Simulation summary

HSE06+D3(BJ) gives WSTe (space group R3m) (R3m order with 55% unlike pairs) (remark: doubtful: it includes the strain energy of another functional's geometry) a ΔE relative to the R3m ordered structure (40% unlike pairs) of -5.248 meV atom⁻¹.